GaAs (gallium arsenide) in F-43m, no. 216, cadmium replacing gallium at the intrinsic stacking fault on the (111) plane, charge -1, relative to its site in the bulk on the polar fault's lower-energy side by r²SCAN (VASP) (remark: not checked against measurements; uncertain by about 0.005 eV from the potential step across the fault) => relative energy of the site with local hexagonal stacking 0.4 Å from the fault midplane on the cation-face side -0.035 eV, E_site (hexagonal stacking, 2.9 Å from the fault midplane toward the anion face) -0.024 eV, segregation energy in a cubic-stacked layer 3.7 Å from the fault centre towards the cation face -0.003 eV, segregation energy in a cubic-stacked layer 10.2 Å from the fault centre towards the cation face 0.002 eV
SiC (silicon carbide) in F-43m, no. 216, tin replacing silicon at the intrinsic stacking fault on the (111) plane, charge 0, relative to its site in the bulk by PBEsol on rescaled r²SCAN geometries (VASP) (remark: not checked against measurements) => relative energy of the site with local hexagonal stacking 0.3 Å from the fault midplane on the cation-face side -0.035 eV, E_site (hexagonal stacking, 2.2 Å from the fault midplane toward the anion face) -0.038 eV